DFT results

NiTiSi (F-43m); DFT-PBEsol; unit-cell parameter a 5.515 Å; mass per unit volume 5.331 g/cm^3; mean NN distance 2.388 Å; d_min(Ti–first shell) 2.388 Å; longest Ti–neighbour distance in the first coordination sphere 2.388 Å